Relaxed structures from a DFT study of Ca on Zr's site in HfZrO4 (P-1)

They can include metastable forms and reference structures, such as a clean host or a free molecule. Learned potentials proposed many of the starting structures, and made any amorphous part.

A periodic cell (CaHf12O48Zr11, charge +2), relaxed in HSE06 with forces of up to 0.21 eV/Å left:
72
Lattice="-6.0065 5.1987 -5.2178 -6.0416 -5.2094 -5.2139 -3.3502 0.0228 10.493" pbc="T T T"
O -8.4 -0.784 -7.093
O -9.128 2.132 -7.088
Ca -10.375 0.015 -6.661
Hf -7.448 -2.4 -6.344
O -6.353 -3.948 -5.18
O -11.041 -1.424 -5.181
O -6.251 1.284 -5.09
O -11.274 1.333 -5.015
O -8.153 3.342 -4.579
O -8.145 -1.753 -4.436
Hf -4.95 -2.741 -4.185
Hf -9.871 -2.835 -4.096
Hf -9.905 2.457 -3.959
Zr -12.033 -0.249 -3.655
Zr -6.992 -0.211 -3.678
O -8.687 0.879 -3.447
O -10.473 -1.35 -2.655
O -5.384 -1.329 -2.7
O -5.449 3.758 -2.746
O -5.871 -3.86 -2.637
O -5.825 1.286 -2.463
O -10.943 1.339 -2.371
O -7.738 4.219 -1.875
O -2.541 -1.003 -1.839
O -12.814 -0.94 -1.807
O -7.687 -0.934 -1.816
Zr -9.364 0.18 -1.469
Zr -4.303 0.199 -1.488
Zr -14.465 0.258 -1.464
Hf -6.431 -2.429 -1.08
Hf -6.495 2.794 -1.063
O -3.097 1.718 -0.827
O -8.114 -3.576 -0.742
O -8.18 1.673 -0.736
O -10.001 -1.305 -0.064
O -4.858 -1.305 -0.085
O -5.393 1.203 0.143
O -10.483 1.249 0.219
O -7.209 -1.698 0.775
O -7.324 3.595 0.769
O -12.372 -1.605 0.88
Hf -8.879 -2.848 1.111
Hf -8.9 2.392 1.132
Zr -0.95 -0.256 1.522
Zr -10.968 -0.287 1.585
Zr -6.051 -0.224 1.557
O -2.661 0.816 1.807
O -7.69 0.914 1.899
O -7.658 -4.212 1.965
O -12.494 1.709 2.219
O -9.484 -1.365 2.511
O -4.505 -1.345 2.583
O -9.538 3.897 2.561
O -10.075 -3.866 2.746
O -4.931 1.35 2.78
O -9.956 1.359 2.806
O -6.803 -0.969 3.5
Zr -3.358 0.215 3.733
Zr -8.423 0.227 3.783
Hf -5.566 2.83 4.187
Hf -10.455 2.868 4.183
Hf -5.601 -2.44 4.251
O -7.261 1.722 4.529
O -7.23 -3.645 4.753
O -9.198 -1.258 5.16
O -4.086 -1.286 5.175
O -9.073 3.98 5.176
O -4.443 1.277 5.374
O -6.425 -1.705 6.132
Hf -8.005 2.389 6.416
Zr -5.116 -0.178 6.786
O -6.82 0.891 7.121

A periodic cell (CaHf12O48Zr11, charge +2), relaxed in HSE06 with forces of up to 0.56 eV/Å left:
72
Lattice="-6.0065 5.1987 -5.2178 -6.0416 -5.2094 -5.2139 -3.3502 0.0228 10.493" pbc="T T T"
O -8.407 -0.846 -7.096
O -9.113 2.074 -7.029
Ca -10.364 0.011 -6.657
Hf -7.43 -2.423 -6.333
O -6.323 -3.947 -5.168
O -11.041 -1.419 -5.178
O -6.242 1.274 -5.09
O -11.284 1.34 -5.014
O -8.149 3.329 -4.584
O -8.148 -1.756 -4.432
Hf -4.89 -2.73 -4.167
Hf -9.872 -2.835 -4.094
Hf -9.906 2.46 -3.96
Zr -12.033 -0.241 -3.654
Zr -7.001 -0.222 -3.681
O -8.696 0.871 -3.459
O -5.445 3.768 -2.75
O -10.477 -1.346 -2.654
O -5.364 -1.312 -2.694
O -5.866 -3.849 -2.637
O -5.861 1.309 -2.469
O -10.943 1.342 -2.369
O -7.727 4.237 -1.882
O -12.832 -0.947 -1.817
O -7.679 -0.924 -1.817
O -2.545 -0.927 -1.782
Zr -9.367 0.189 -1.468
Zr -4.373 0.249 -1.478
Zr -14.472 0.256 -1.461
Hf -6.428 -2.434 -1.084
Hf -6.512 2.815 -1.06
O -3.082 1.68 -0.804
O -8.117 -3.569 -0.749
O -8.192 1.689 -0.745
O -10.004 -1.3 -0.064
O -4.867 -1.287 -0.085
O -5.413 1.226 0.138
O -10.478 1.253 0.23
O -7.214 -1.7 0.764
O -7.33 3.604 0.77
O -12.378 -1.594 0.858
Hf -8.874 -2.843 1.106
Hf -8.901 2.392 1.135
Zr -0.934 -0.243 1.514
Zr -10.973 -0.295 1.597
Zr -6.052 -0.231 1.55
O -2.656 0.818 1.8
O -7.689 0.916 1.89
O -7.667 -4.215 1.965
O -12.505 1.568 2.263
O -9.478 -1.379 2.513
O -4.493 -1.337 2.577
O -9.593 3.878 2.559
O -10.083 -3.883 2.754
O -9.945 1.326 2.815
O -4.931 1.355 2.771
O -6.801 -0.982 3.451
Zr -3.352 0.219 3.717
Zr -8.407 0.207 3.78
Hf -10.443 2.812 4.199
Hf -5.569 2.842 4.178
Hf -5.602 -2.421 4.267
O -7.252 1.709 4.528
O -7.216 -3.645 4.753
O -9.19 -1.267 5.167
O -4.062 -1.274 5.157
O -9.08 3.971 5.164
O -4.447 1.285 5.362
O -6.412 -1.638 6.103
Hf -7.997 2.402 6.412
Zr -5.126 -0.156 6.731
O -6.829 0.926 7.143

A periodic cell (CaHf12O48Zr11, charge +1, net moment 1 μB), relaxed in HSE06 with forces of up to 0.11 eV/Å left:
72
Lattice="-6.0065 5.1987 -5.2178 -6.0416 -5.2094 -5.2139 -3.3502 0.0228 10.493" pbc="T T T"
O -8.4 -0.846 -7.075
O -9.147 1.957 -7.071
Ca -10.379 -0.003 -6.664
Hf -7.416 -2.41 -6.316
O -6.314 -3.946 -5.151
O -11.041 -1.426 -5.174
O -6.268 1.28 -5.1
O -11.288 1.326 -5.008
O -8.168 3.334 -4.567
O -8.128 -1.755 -4.405
Hf -4.872 -2.739 -4.152
Hf -9.865 -2.829 -4.092
Hf -9.911 2.449 -3.953
Zr -12.038 -0.249 -3.652
Zr -6.976 -0.211 -3.673
O -8.689 0.871 -3.449
O -5.457 3.758 -2.758
O -5.36 -1.323 -2.691
O -5.891 -3.852 -2.624
O -10.473 -1.343 -2.649
O -5.827 1.289 -2.466
O -10.947 1.345 -2.367
O -7.721 4.237 -1.863
O -12.821 -0.941 -1.807
O -7.677 -0.923 -1.806
O -2.481 -0.864 -1.802
Zr -9.37 0.186 -1.469
Zr -4.252 0.207 -1.487
Zr -14.479 0.255 -1.461
Hf -6.426 -2.429 -1.086
Hf -6.493 2.786 -1.063
O -3.092 1.749 -0.799
O -8.122 -3.561 -0.745
O -8.183 1.681 -0.749
O -10.012 -1.296 -0.059
O -4.852 -1.313 -0.087
O -5.384 1.205 0.14
O -10.48 1.252 0.217
O -7.207 -1.698 0.769
O -7.316 3.585 0.773
O -12.395 -1.591 0.861
Hf -8.886 -2.84 1.115
Hf -8.906 2.397 1.128
Zr -0.95 -0.25 1.513
Zr -6.053 -0.224 1.548
Zr -11 -0.281 1.603
O -2.666 0.808 1.801
O -7.69 0.926 1.887
O -7.664 -4.221 1.953
O -12.529 1.439 2.222
O -9.477 -1.342 2.507
O -9.546 3.894 2.539
O -4.498 -1.336 2.58
O -10.046 -3.837 2.759
O -9.956 1.365 2.8
O -4.926 1.356 2.783
O -6.81 -0.963 3.442
Zr -3.352 0.22 3.741
Zr -8.432 0.23 3.775
Hf -10.533 2.892 4.139
Hf -5.567 2.833 4.191
Hf -5.614 -2.397 4.266
O -7.255 1.711 4.524
O -7.224 -3.636 4.726
O -9.172 -1.264 5.172
O -4.061 -1.277 5.163
O -9.109 3.972 5.154
O -4.445 1.287 5.381
O -6.424 -1.631 6.07
Hf -8.035 2.389 6.395
Zr -5.152 -0.184 6.788
O -6.824 0.946 7.128

A periodic cell (CaHf12O48Zr11), relaxed in DD-RSH-CAM with forces of up to 0.40 eV/Å left:
72
Lattice="-6.0065 5.1987 -5.2178 -6.0416 -5.2094 -5.2139 -3.3502 0.0228 10.493" pbc="T T T"
O -8.403 -0.948 -7.093
O -9.115 1.852 -6.987
Ca -10.344 0.024 -6.688
Hf -7.38 -2.421 -6.286
O -11.049 -1.424 -5.181
O -6.263 -3.958 -5.114
O -6.265 1.262 -5.106
O -11.31 1.326 -4.984
O -8.184 3.338 -4.577
O -8.13 -1.735 -4.403
Hf -9.858 -2.819 -4.093
Hf -4.78 -2.776 -4.083
Hf -9.912 2.44 -3.966
Zr -12.051 -0.246 -3.659
Zr -6.96 -0.219 -3.675
O -8.673 0.884 -3.428
O -5.479 3.763 -2.779
O -10.494 -1.334 -2.653
O -5.353 -1.315 -2.691
O -5.917 -3.834 -2.599
O -5.819 1.298 -2.465
O -10.93 1.348 -2.363
O -7.733 4.225 -1.881
O -12.841 -0.958 -1.828
O -7.68 -0.929 -1.816
O -2.461 -0.77 -1.805
Zr -9.365 0.193 -1.468
Zr -4.23 0.225 -1.486
Zr -14.478 0.244 -1.443
Hf -6.423 -2.426 -1.087
Hf -6.492 2.793 -1.069
O -3.067 1.737 -0.753
O -8.125 -3.559 -0.726
O -8.162 1.665 -0.733
O -10.037 -1.283 -0.064
O -4.869 -1.305 -0.091
O -5.367 1.215 0.151
O -10.46 1.266 0.211
O -7.219 -1.679 0.762
O -12.424 -1.582 0.823
O -7.326 3.598 0.752
Hf -8.884 -2.821 1.13
Hf -8.909 2.391 1.128
Zr -0.949 -0.252 1.498
Zr -6.054 -0.22 1.546
Zr -11.063 -0.264 1.623
O -2.654 0.823 1.819
O -7.665 0.949 1.902
O -7.67 -4.221 1.961
O -12.568 1.293 2.182
O -9.482 -1.319 2.498
O -9.585 3.881 2.517
O -4.505 -1.337 2.559
O -10.014 -3.829 2.784
O -9.94 1.352 2.787
O -4.906 1.358 2.795
O -6.814 -0.964 3.419
Zr -3.339 0.227 3.741
Zr -8.443 0.222 3.773
Hf -10.646 2.874 4.078
Hf -5.572 2.839 4.196
Hf -5.612 -2.386 4.262
O -7.243 1.689 4.533
O -7.214 -3.624 4.711
O -4.058 -1.262 5.139
O -9.155 3.954 5.125
O -9.153 -1.281 5.185
O -4.437 1.305 5.401
O -6.408 -1.595 6.049
Hf -8.061 2.397 6.369
Zr -5.164 -0.159 6.786
O -6.828 0.988 7.138

A periodic cell (CaHf12O48Zr11, charge -2), relaxed in DD-RSH-CAM with forces of up to 0.23 eV/Å left:
72
Lattice="-6.0065 5.1987 -5.2178 -6.0416 -5.2094 -5.2139 -3.3502 0.0228 10.493" pbc="T T T"
O -8.408 -0.959 -7.097
Ca -10.265 0.158 -6.712
Hf -7.352 -2.401 -6.31
Hf -7.372 2.817 -6.276
O -9.028 1.825 -5.937
O -11.013 -1.378 -5.203
O -6.244 -3.967 -5.123
O -6.241 1.253 -5.077
O -11.456 1.334 -4.973
O -8.119 -1.732 -4.414
O -8.087 3.521 -4.388
Hf -9.85 -2.809 -4.11
Hf -9.794 2.372 -4.136
Zr -12.048 -0.221 -3.681
Zr -6.922 -0.247 -3.677
O -8.612 0.88 -3.356
O -5.444 3.756 -2.76
O -10.478 -1.342 -2.668
O -5.326 -1.335 -2.72
O -5.928 -3.792 -2.564
O -5.805 1.297 -2.452
O -10.918 1.325 -2.42
O -12.802 -0.89 -1.784
O -7.656 -0.912 -1.801
O -2.515 -0.863 -1.823
O -7.659 4.329 -1.768
Zr -14.501 0.225 -1.478
Zr -9.357 0.215 -1.473
Zr -4.235 0.215 -1.499
Hf -6.442 -2.431 -1.075
Hf -6.46 2.825 -1.052
O -8.203 -3.476 -0.762
O -3.045 1.715 -0.771
O -8.16 1.703 -0.744
O -10.057 -1.266 -0.075
O -4.907 -1.264 -0.106
O -5.359 1.24 0.15
O -10.467 1.289 0.162
O -12.378 -1.72 0.823
O -7.235 -1.692 0.804
O -7.271 3.519 0.82
Hf -8.927 -2.802 1.125
Hf -8.93 2.393 1.132
Zr -6.036 -0.23 1.542
Zr -11.198 -0.214 1.589
Zr -0.878 -0.198 1.551
O -12.816 0.937 1.749
O -2.633 0.875 1.839
O -7.764 -4.311 1.856
O -7.722 0.911 1.863
O -9.488 -1.339 2.52
O -4.478 -1.343 2.514
O -9.591 3.884 2.513
O -10.064 -3.846 2.769
O -10.02 1.366 2.796
O -4.922 1.36 2.765
O -6.76 -0.871 3.436
Zr -8.478 0.219 3.741
Zr -3.34 0.233 3.722
Hf -5.584 -2.382 4.17
Hf -5.576 2.829 4.177
O -7.316 -3.447 4.43
O -7.282 1.716 4.473
O -4.028 -1.254 5.123
O -9.118 3.949 5.138
O -9.153 -1.258 5.159
O -4.467 1.285 5.379
O -6.341 -1.678 6.037
Hf -8.047 -2.831 6.372
Hf -8.05 2.397 6.363
Zr -5.152 -0.204 6.777
O -6.844 0.919 7.101

A periodic cell (CaHf12O48Zr11, charge -1, net moment 1 μB), relaxed in DD-RSH-CAM:
72
Lattice="-6.0065 5.1987 -5.2178 -6.0416 -5.2094 -5.2139 -3.3502 0.0228 10.493" pbc="T T T"
O -8.404 -0.921 -7.063
Ca -10.331 0.079 -6.75
Hf -7.358 -2.4 -6.303
O -8.995 1.764 -5.984
O -11.027 -1.402 -5.21
O -6.245 -3.963 -5.119
O -6.266 1.275 -5.088
O -11.405 1.333 -4.979
O -8.122 -1.744 -4.409
O -8.092 3.504 -4.431
Hf -9.853 -2.815 -4.11
Hf -9.845 2.419 -4.042
Zr -12.048 -0.229 -3.687
Zr -6.927 -0.248 -3.681
O -8.637 0.886 -3.436
O -5.469 3.736 -2.769
O -10.48 -1.334 -2.677
O -5.334 -1.344 -2.709
O -5.941 -3.803 -2.555
O -5.799 1.277 -2.454
O -10.91 1.353 -2.414
O -2.54 -0.967 -1.826
O -12.79 -0.878 -1.783
O -7.666 -0.903 -1.811
O -7.673 4.319 -1.775
Zr -9.372 0.199 -1.48
Zr -4.235 0.198 -1.493
Zr -14.469 0.268 -1.48
Hf -6.453 -2.428 -1.076
Hf -6.478 2.802 -1.063
O -8.197 -3.476 -0.754
O -8.178 1.695 -0.76
O -3.041 1.698 -0.773
O -10.06 -1.262 -0.081
O -4.874 -1.306 -0.102
O -5.361 1.216 0.142
O -10.475 1.287 0.166
O -12.374 -1.723 0.845
O -7.229 -1.685 0.8
O -7.277 3.521 0.81
Hf -8.932 -2.793 1.127
Hf -8.929 2.391 1.121
Zr -6.051 -0.217 1.546
Zr -0.907 -0.202 1.548
Zr -11.203 -0.204 1.598
O -12.824 0.949 1.775
O -2.644 0.867 1.845
O -7.744 -4.288 1.858
O -7.725 0.911 1.86
O -9.496 -1.333 2.52
O -4.479 -1.333 2.534
O -9.565 3.9 2.532
O -10.063 -3.847 2.773
O -10.01 1.393 2.794
O -4.927 1.367 2.768
O -6.763 -0.864 3.44
Zr -8.482 0.214 3.742
Zr -3.343 0.246 3.736
Hf -5.589 -2.368 4.197
Hf -5.582 2.83 4.179
Hf -10.568 2.908 4.188
O -7.311 -3.429 4.447
O -7.294 1.722 4.482
O -4.028 -1.248 5.142
O -9.084 3.968 5.137
O -9.16 -1.246 5.17
O -4.469 1.289 5.384
O -6.347 -1.668 6.043
Hf -8.06 -2.825 6.381
Hf -8.035 2.376 6.38
Zr -5.144 -0.205 6.779
O -6.829 0.906 7.121

A periodic cell (CaHf12O48Zr11, charge +2), relaxed in DD-RSH-CAM with forces of up to 0.19 eV/Å left:
72
Lattice="-6.0065 5.1987 -5.2178 -6.0416 -5.2094 -5.2139 -3.3502 0.0228 10.493" pbc="T T T"
O -8.409 -0.805 -7.121
O -9.132 2.156 -7.103
Ca -10.379 -0.005 -6.662
Hf -7.452 -2.407 -6.344
O -6.347 -3.938 -5.178
O -11.056 -1.432 -5.182
O -6.242 1.289 -5.08
O -11.258 1.331 -5.01
O -8.158 3.347 -4.588
O -8.154 -1.735 -4.452
Hf -4.948 -2.727 -4.194
Hf -9.87 -2.834 -4.096
Hf -9.904 2.463 -3.947
Zr -12.041 -0.254 -3.652
Zr -6.998 -0.207 -3.673
O -8.678 0.893 -3.433
O -10.485 -1.344 -2.661
O -5.394 -1.326 -2.706
O -5.463 3.747 -2.749
O -5.849 -3.861 -2.643
O -5.815 1.28 -2.453
O -10.933 1.345 -2.364
O -7.739 4.216 -1.881
O -2.543 -1.007 -1.844
O -12.818 -0.942 -1.811
O -7.694 -0.94 -1.828
Zr -9.363 0.18 -1.475
Zr -4.299 0.197 -1.485
Zr -14.463 0.259 -1.462
Hf -6.435 -2.431 -1.083
Hf -6.509 2.783 -1.058
O -3.095 1.709 -0.809
O -8.104 -3.587 -0.732
O -8.184 1.661 -0.723
O -10.004 -1.309 -0.071
O -4.868 -1.311 -0.091
O -5.382 1.197 0.149
O -10.477 1.241 0.225
O -7.208 -1.696 0.763
O -7.326 3.592 0.769
O -12.368 -1.61 0.863
Hf -8.872 -2.854 1.106
Hf -8.9 2.393 1.134
Zr -0.946 -0.249 1.53
Zr -10.958 -0.305 1.577
Zr -6.059 -0.223 1.556
O -2.647 0.829 1.825
O -7.691 0.916 1.909
O -7.654 -4.215 1.972
O -12.498 1.738 2.229
O -9.487 -1.367 2.501
O -4.513 -1.334 2.579
O -9.55 3.897 2.562
O -10.06 -3.87 2.748
O -4.917 1.349 2.784
O -9.956 1.355 2.814
O -6.809 -0.97 3.481
Zr -3.353 0.213 3.736
Zr -8.42 0.227 3.781
Hf -5.567 2.826 4.184
Hf -10.451 2.874 4.19
Hf -5.608 -2.431 4.256
O -7.257 1.714 4.538
O -7.233 -3.638 4.753
O -9.21 -1.253 5.154
O -4.09 -1.291 5.176
O -9.08 3.985 5.177
O -4.431 1.27 5.378
O -6.429 -1.681 6.11
Hf -7.998 2.386 6.42
Zr -5.124 -0.181 6.788
O -6.812 0.899 7.14

A periodic cell (CaHf12O48Zr11, charge +2), relaxed in DD-RSH-CAM with forces of up to 0.14 eV/Å left:
72
Lattice="-6.0065 5.1987 -5.2178 -6.0416 -5.2094 -5.2139 -3.3502 0.0228 10.493" pbc="T T T"
O -8.424 -0.893 -7.12
O -9.095 2.002 -7.086
Ca -10.371 -0.011 -6.653
Hf -7.43 -2.43 -6.324
O -6.303 -3.942 -5.157
O -11.061 -1.428 -5.173
O -6.231 1.276 -5.084
O -11.271 1.342 -5.007
O -8.16 3.342 -4.608
O -8.16 -1.734 -4.444
Hf -4.873 -2.717 -4.163
Hf -9.87 -2.829 -4.089
Hf -9.903 2.463 -3.952
Zr -12.045 -0.243 -3.654
Zr -7.005 -0.222 -3.675
O -8.681 0.89 -3.438
O -5.46 3.767 -2.759
O -10.492 -1.332 -2.655
O -5.367 -1.303 -2.691
O -5.855 -3.843 -2.636
O -5.856 1.311 -2.458
O -10.931 1.349 -2.36
O -7.737 4.231 -1.896
O -12.842 -0.953 -1.829
O -7.686 -0.931 -1.829
O -2.552 -0.914 -1.794
Zr -9.367 0.191 -1.47
Zr -14.468 0.259 -1.46
Zr -4.383 0.264 -1.473
Hf -6.429 -2.434 -1.084
Hf -6.53 2.815 -1.057
O -3.071 1.659 -0.771
O -8.107 -3.576 -0.733
O -8.191 1.676 -0.726
O -10.013 -1.296 -0.069
O -4.878 -1.285 -0.089
O -5.405 1.228 0.146
O -10.476 1.256 0.239
O -7.217 -1.688 0.752
O -12.383 -1.588 0.832
O -7.345 3.611 0.762
Hf -8.867 -2.839 1.107
Hf -8.905 2.393 1.141
Zr -0.93 -0.231 1.519
Zr -10.975 -0.305 1.6
Zr -6.06 -0.227 1.551
O -2.636 0.839 1.823
O -7.681 0.928 1.906
O -7.663 -4.21 1.974
O -12.494 1.466 2.25
O -9.481 -1.375 2.51
O -4.501 -1.326 2.569
O -9.621 3.877 2.557
O -10.069 -3.886 2.761
O -9.933 1.318 2.822
O -4.911 1.357 2.775
O -6.804 -0.984 3.431
Zr -3.343 0.224 3.719
Zr -8.401 0.203 3.78
Hf -10.444 2.798 4.202
Hf -5.571 2.842 4.174
Hf -5.605 -2.411 4.271
O -7.243 1.696 4.541
O -7.221 -3.63 4.744
O -9.196 -1.271 5.17
O -4.069 -1.268 5.154
O -9.094 3.97 5.152
O -4.434 1.292 5.366
O -6.417 -1.607 6.091
Hf -7.99 2.404 6.411
Zr -5.125 -0.139 6.715
O -6.816 0.951 7.167

A periodic cell (CaHf12O48Zr11, charge +1, net moment 1 μB), relaxed in DD-RSH-CAM with forces of up to 0.20 eV/Å left:
72
Lattice="-6.0065 5.1987 -5.2178 -6.0416 -5.2094 -5.2139 -3.3502 0.0228 10.493" pbc="T T T"
O -8.417 -0.876 -7.108
O -9.143 1.927 -7.097
Ca -10.387 -0.023 -6.662
Hf -7.423 -2.414 -6.314
O -11.056 -1.437 -5.173
O -6.307 -3.938 -5.149
O -6.256 1.284 -5.091
O -11.272 1.321 -5
O -8.174 3.347 -4.576
O -8.143 -1.729 -4.424
Hf -4.873 -2.727 -4.159
Hf -9.863 -2.827 -4.091
Hf -9.909 2.454 -3.946
Zr -12.046 -0.254 -3.652
Zr -6.981 -0.206 -3.667
O -8.673 0.891 -3.424
O -5.47 3.755 -2.764
O -10.485 -1.333 -2.653
O -5.371 -1.321 -2.695
O -5.879 -3.852 -2.626
O -5.814 1.283 -2.456
O -10.931 1.353 -2.36
O -7.73 4.227 -1.873
O -12.828 -0.945 -1.818
O -7.687 -0.933 -1.82
O -2.486 -0.872 -1.817
Zr -9.37 0.187 -1.471
Zr -4.24 0.2 -1.484
Zr -14.475 0.26 -1.459
Hf -6.429 -2.428 -1.086
Hf -6.503 2.779 -1.064
O -3.083 1.732 -0.775
O -8.111 -3.574 -0.728
O -8.174 1.664 -0.73
O -10.019 -1.298 -0.064
O -4.862 -1.32 -0.091
O -5.37 1.199 0.149
O -10.472 1.249 0.222
O -7.212 -1.689 0.757
O -12.394 -1.593 0.841
O -7.326 3.591 0.764
Hf -8.88 -2.843 1.118
Hf -8.908 2.398 1.132
Zr -6.06 -0.222 1.545
Zr -0.95 -0.244 1.518
Zr -10.996 -0.292 1.596
O -2.649 0.827 1.825
O -7.683 0.936 1.904
O -7.655 -4.216 1.965
O -12.526 1.43 2.218
O -9.483 -1.336 2.498
O -9.555 3.896 2.537
O -4.509 -1.325 2.573
O -10.032 -3.836 2.762
O -9.948 1.366 2.809
O -4.91 1.358 2.788
O -6.817 -0.964 3.426
Zr -3.347 0.221 3.744
Zr -8.429 0.232 3.775
Hf -10.533 2.905 4.14
Hf -5.57 2.832 4.189
Hf -5.622 -2.391 4.269
O -7.25 1.702 4.535
O -7.227 -3.63 4.725
O -9.119 3.978 5.148
O -9.183 -1.263 5.169
O -4.07 -1.279 5.161
O -4.433 1.285 5.385
O -6.43 -1.617 6.054
Hf -8.03 2.389 6.398
Zr -5.161 -0.185 6.791
O -6.815 0.96 7.147
